We ran PBEsol ΔSCF on r2SCAN+rVV10 geometries on a surface W atom (bonded to 10 W, and to N of the adsorbate; 0.2 Å above the adsorbate-free surface's top heavy atom; one of 3 alike) beside reacted Mo(NtBu)2(NMe2)2 (split into C10H24MoN3 (on W) and C2H6N (on W)) on bare W(110) (coverage 0.67 per nm²) (remark: its lab check passed, but had no case like this; other products may be lower) and found that its core-level W 4f7/2 binding energy (from the Fermi level, calibrated to one measured line) is 31.35 eV and its core-level W 4f7/2 binding-energy shift (relative to the substrate's own line) is -0.04 eV.

We ran HSE06 ΔSCF on r2SCAN+rVV10 geometries on a W atom (in a molecule with no bond to the surface; bonded to 4 N) of intact adsorbed W(NtBu)2(NMe2)2 on β-Si3N4(0001) surface with 6.0 NH2 and 6.0 NH groups per nm² (at a coverage of 0.67/nm²) (remark: its lab check passed, but had no case like this; its calibration, in a metal, may not carry over; less sure for a transition metal in a compound) and found that its core-level W 4f7/2 binding energy (from the vacuum level of the adsorbate-free surface, calibrated to one measured line) is 37.68 eV.